DFT results

crystal, theory, remark, Ea relative to separately adsorbed reactants [eV]
the reaction cyclo[C(CC)CHCHCHCHCH]* + O* → cyclo[C(CC)CCHCHCHCH]* + OH* on Mo(111), optB88-vdW//rev-vdW-DF2, the same calculation in rev-vdW-DF2 missed its lab check, 1.21
surface reaction Ti(NH)Br3(ads) + H(ads) → Ti(NH)Br2(ads) + HBr(ads) on N/Ti-terminated TiN(100), optB88-vdW//rev-vdW-DF2, the same calculation in rev-vdW-DF2 missed its lab check; freeing the products takes more than this barrier; a reactant or product has no intact minimum, 1.90